First-principles data

Compound; Symmetry; System; Functional; Remark; Result
antiferrodistortive SrTiO3; -; fluorine substituting for oxygen paired with the titanium vacancy, charge -3, on the O site with 2 Ti at 1.96 Å and 4 Sr at 2.67 to 2.85 Å, atom: O with 1 Ti at 1.78 Å and 4 Sr at 2.51 to 2.78 Å, 2.1 Å from the defect; HSE06 ΔSCF on r2SCAN geometries; such values missed their lab check; "O 1s XPS chemical shift vs. the equivalent site in the defect-free crystal -0.55 eV; O 1s core-level binding energy shift relative to the average over O sites in the perfect crystal -0.56 eV"
gallium zinc oxide (amorphous, 1 Ga per 5 Zn); -; "O atom (neighbours Ga at 1.85 Å (which has 4 O), Zn at 1.93 Å (4 O), Zn at 2.08 Å (4 O); 2.67 Å from the defect) at interstitial H (charge -1; as H on metal; nearest metals Zn at 1.6 Å, Zn at 1.7 Å, Zn at 2.8 Å, Zn at 3.1 Å and Zn at 3.2 Å)"; LAK ΔSCF on r2SCAN geometries; "not checked against measurements; a learned potential made the glass; usually not the lowest form at this charge; includes a lasting rearrangement of the glass; without the cell's charged background, about 0.2 eV higher per unit of positive charge"; oxygen 1s core-level binding energy minus its mean value in the film without defects -0.27 eV
a-Al2O3 functionalized with OH at 7.2 groups/nm²; -; "O atom (bonded to C and Hf; O-C 1.41 Å, O-Hf 1.99 Å; one of 2 alike) of intact adsorbed Hf(OiPr)4, coverage 0.45 per nm²"; r2SCAN ΔSCF on r2SCAN+rVV10 geometries; "not checked against measurements; one small patch, and a learned potential made the glass; the surface is metastable, as it has a lower form"; "core-level O 1s binding-energy shift (relative to O bonded to C and Hf in gaseous Hf(OiPr)4) -1.14 eV; initial-state part of the O 1s shift (relative to O bonded to C and Hf in gaseous Hf(OiPr)4) -0.43 eV; final-state (screening) part of the O 1s shift (relative to O bonded to C and Hf in gaseous Hf(OiPr)4) -0.71 eV"
indium gallium oxide (amorphous, 1 In per 1 Ga); -; O atom (neighbours Ga at 1.81 Å (which has 4 O), In at 2.07 Å (6 O), In at 2.17 Å (5 O)), defect-free, quenched sample 5; HSE06 ΔSCF on r2SCAN geometries; "not checked against measurements; a learned potential made the glass"; oxygen 1s core-level binding energy minus its mean value in the film without defects -0.28 eV
a-InGaZnO (In:Ga:Zn = 1:1:4); -; O atom (of those within 4 Å) whose 1s level changes most at interstitial H (charge -1); r2SCAN ΔSCF; "not checked against measurements; a learned potential made the glass; without the cell's charged background, about 0.2 eV higher per unit of positive charge; some sites include a lasting rearrangement of the glass; most sites probably have a lower form"; "O 1s BE shift vs. the defect-free film's O mean (average of 24 sites) -0.38 eV; O 1s core-level binding energy shift relative to the O average in the defect-free film (minimum over 24 sites) -1.17 eV; ΔBE(O 1s) relative to the O mean in the defect-free film (max of 24 sites) 0.82 eV; average O 1s binding energy of the 3 sites bonded to 1 Ga and 3 Zn minus the average for O in the defect-free film 0.11 eV; site-averaged O 1s CLS in 1 In + 1 Ga + 1 Zn coordination (3 sites, site BE minus mean O BE in the defect-free film) -0.19 eV"
gallium zinc oxide (amorphous, 5 Ga per 1 Zn); -; "O atom (neighbours Ga at 1.85 Å (which has 4 O), Ga at 1.87 Å (4 O), Zn at 2.00 Å (4 O); 2.5 Å from the defect) at an O vacancy holding one H (charge +1; as H on metal; the missing O was bonded to 2 Ga and 1 Zn; nearest metals Ga at 1.7 Å, Zn at 2.0 Å, Ga at 2.5 Å, Ga at 2.8 Å and Ga at 3.2 Å)"; HSE06 ΔSCF on r2SCAN geometries; "not checked against measurements; a learned potential made the glass; without the cell's charged background, about 0.2 eV higher per unit of positive charge"; oxygen 1s core-level binding energy minus its mean value in the film without defects 0.42 eV
F/a-HfO2 at 6.7 F atoms nm⁻²; -; "O atom (bonded to H and C, and to Hf of the surface; donating an H bond to F) of intact adsorbed MeOH, coverage 0.84 per nm²"; HSE06 ΔSCF on r2SCAN+rVV10 geometries; "not checked against measurements; one small patch, and a learned potential made the glass; the surface is metastable, as it has a lower form; a bond of the surface opens"; shift in oxygen 1s binding energy from that of oxygen bonded to hydrogen and carbon in methanol vapour 0.46 eV
bare Co(0001); -; O atom (bonded to H and C) of intact adsorbed tBuCOOH, coverage 1.19 per nm²; RPBE ΔSCF on r2SCAN+rVV10 geometries; not checked against measurements; core-level O 1s binding-energy shift (relative to O bonded to H and C in gaseous tBuCOOH, after adding the adsorbate-free surface's work function) -1.41 eV
monoclinic ZrO2; P21/c; Cu on Zr's site, charge -1, atom: O with 1 Cu at 1.82 Å and 2 Zr at 2.06 to 2.19 Å, 1.8 Å from the defect; PBEsol ΔSCF on r2SCAN geometries; "such values missed their lab check; the ground state's spin is unsure; less sure, as charge may have moved towards the hole"; "O 1s XPS chemical shift vs. the equivalent site in the defect-free crystal -0.16 eV; O 1s core-level binding energy shift relative to the average over O sites in the perfect crystal -0.38 eV"
hydroxylated wurtzite ZnO(0001), with 5.6 bridging OH per nm²; -; "O atom (in C3H9O3Sn; bonded to C and Sn, and to Zn of the surface) of the adsorbed product of the step O-H* + Sn(OMe)4 → O-Sn(OMe)3* + MeOH, coverage 0.92 per nm²"; HSE06 ΔSCF on r2SCAN+rVV10 geometries; "not checked against measurements; the slab has an unscreened polarization field; the product may have lower forms"; core-level O 1s binding-energy shift (relative to O bonded to C and Sn in gaseous Sn(OMe)4) -2.53 eV
TiN(111), with a full layer of NH in the places of the next N; -; "O atom (in C9H21O3Ti; bonded to C and Ti; accepting an H bond from N; one of 3 alike) of the adsorbed product of the step N-H* + Ti(OiPr)4 → N-Ti(OiPr)3* + iPrOH, coverage 1.08 per nm²"; r2SCAN ΔSCF on r2SCAN+rVV10 geometries; "not checked against measurements; an idealized termination; the product may have lower forms; the hole is probably overscreened in this small cell"; "core-level O 1s binding-energy shift (relative to O bonded to C and Ti in gaseous Ti(OiPr)4, after adding the adsorbate-free surface's work function) -1.83 eV; final-state (screening) part of the O 1s shift (relative to O bonded to C and Ti in gaseous Ti(OiPr)4, after adding the adsorbate-free surface's work function) -1.58 eV"
a-InGaZnO (In:Ga:Zn = 3:1:2); -; "O atom (of a hydroxyl; neighbours Zn at 1.95 Å (which has 4 O), In at 2.26 Å (5 O), In at 2.47 Å (7 O); H at 0.972 Å; 0.97 Å from the defect) at interstitial H (charge -1; as a hydroxyl; nearest metals Zn at 2.6 Å, In at 2.8 Å, Ga at 2.8 Å, In at 2.8 Å and Zn at 2.9 Å)"; r2SCAN ΔSCF; "a learned potential made the glass; it may ionize in a larger cell; metals trap two of the electrons, and in HSE06 such forms are almost never as stable as charge +1; without the cell's charged background, about 0.2 eV higher per unit of positive charge"; oxygen 1s core-level binding energy minus its mean value in the film without defects 0.59 eV